First-principles data

Crystal	Symmetry	Theory	Result
cubic Y2IrPd	Fm-3m	r2SCAN meta-GGA	unscreened plasma energy of free electrons 5.54 eV; lowest plasmon 10.59 eV; plasmonic quality −ε1/ε2 at 633 nm 0.48; sunlight absorbed by an opaque piece 41 %; daylight through a 10 nm film 38 %; mean interband ε2 from 800 to 2500 nm 24
Nb6RhSb	Pm-3	r2SCAN meta-GGA	unscreened plasma energy of free electrons 2.94 eV; lowest plasmon 20.40 eV; plasmonic quality −ε1/ε2 at 633 nm 0.34; sunlight absorbed by an opaque piece 33 %; daylight through a 10 nm film 14 %; mean interband ε2 from 800 to 2500 nm 63
Cu7GaSi2	I4/mmm	r2SCAN meta-GGA	unscreened plasma energy of free electrons 7.28 eV; least unscreened plasma energy over polarisations 5.07 eV; lowest plasmon 2.67 eV; width of clear window above plasmon 0.00 eV; plasmonic quality −ε1/ε2 at 633 nm 3.4; sunlight absorbed by an opaque piece 22 %
TiCu6Zn	C2/m	r2SCAN meta-GGA	unscreened plasma energy of free electrons 3.99 eV; least unscreened plasma energy over polarisations 2.87 eV; lowest plasmon 12.29 eV; sunlight absorbed by an opaque piece 38 %; daylight through a 10 nm film 14 %; width of hyperbolic range 0.00 eV
tetragonal Sr2RhAgC	P4/mmm	r2SCAN meta-GGA	unscreened plasma energy of free electrons 4.20 eV; least unscreened plasma energy over polarisations 2.11 eV; lowest plasmon 9.40 eV; interband onset 0.67 eV; plasmonic quality −ε1/ε2 at 633 nm 0.13; sunlight absorbed by an opaque piece 49 %
Pd6GeBi2	Immm	r2SCAN meta-GGA	unscreened plasma energy of free electrons 4.88 eV; least unscreened plasma energy over polarisations 3.71 eV; plasmonic quality −ε1/ε2 at 633 nm 0.46; sunlight absorbed by an opaque piece 36 %; daylight through a 10 nm film 29 %; width of hyperbolic range 0.00 eV
orthorhombic Ca2Pt2Cu	Immm	r2SCAN meta-GGA	unscreened plasma energy of free electrons 4.52 eV; least unscreened plasma energy over polarisations 3.73 eV; lowest plasmon 9.06 eV; plasmonic quality −ε1/ε2 at 633 nm 0.07; sunlight absorbed by an opaque piece 48 %; daylight through a 10 nm film 40 %
monoclinic BaAg9Zn3	C2/m	r2SCAN meta-GGA	unscreened plasma energy of free electrons 5.31 eV; least unscreened plasma energy over polarisations 5.10 eV; lowest plasmon 7.45 eV; plasmonic quality −ε1/ε2 at 633 nm 1.6; sunlight absorbed by an opaque piece 22 %; daylight through a 10 nm film 35 %
Pt4SnGe	C2/c	r2SCAN meta-GGA	unscreened plasma energy of free electrons 5.32 eV; least unscreened plasma energy over polarisations 4.72 eV; lowest plasmon 17.31 eV; plasmonic quality −ε1/ε2 at 633 nm 0.20; sunlight absorbed by an opaque piece 37 %; daylight through a 10 nm film 22 %
rhombohedral Sc3ZrPd4	R-3m	r2SCAN meta-GGA	unscreened plasma energy of free electrons 4.99 eV; least unscreened plasma energy over polarisations 4.67 eV; lowest plasmon 10.97 eV; plasmonic quality −ε1/ε2 at 633 nm 0.82; sunlight absorbed by an opaque piece 39 %; daylight through a 10 nm film 58 %
tetragonal Ta2NiB2	P4/mbm	r2SCAN meta-GGA	unscreened plasma energy of free electrons 3.73 eV; least unscreened plasma energy over polarisations 3.63 eV; lowest plasmon 22.26 eV; sunlight absorbed by an opaque piece 48 %; daylight through a 10 nm film 25 %; width of hyperbolic range 0.00 eV
VCrPt2	P4/mmm	r2SCAN meta-GGA	unscreened plasma energy of free electrons 4.80 eV; least unscreened plasma energy over polarisations 4.55 eV; lowest plasmon 11.47 eV; sunlight absorbed by an opaque piece 40 %; daylight through a 10 nm film 13 %; width of hyperbolic range 0.00 eV